First-principles data

formula, system, method, remark, IR intensity per cell summed over both in-plane directions [km/mol]
amorphous SiO2 with 4.1 OH per nm², "band of the rock of CH3 bonded to Si (mixed with the motion of the slab's own bonds; the 3rd highest in wavenumber of 3 such; one mode per cell) at the reacting site after the step O-H* + SiMe3Cl → O-SiMe3* + HCl, 1.5 nm² cell", DFT-PBEsol, "not checked against measurements; one small patch, and a learned potential made the glass; the product may have lower forms; less sure, as it couples to atoms that were held; rough, from few k-points", 160